When the (001) surface of PtSn4 (Ccce) (9.6 Å film) is calculated with PBEsol, the mean distance to the nearest neighbour is 2.685 Å, the distance between the film's outermost nuclei is 8.595 Å and the shortest distance between two atoms is 2.645 Å. We ran PBEsol on the (0001) surface of alpha-Ti (P63/mmc) (9.3 Å film) and found that its density of states within about 0.2 eV of the Fermi level is 1.735 states/eV per atom.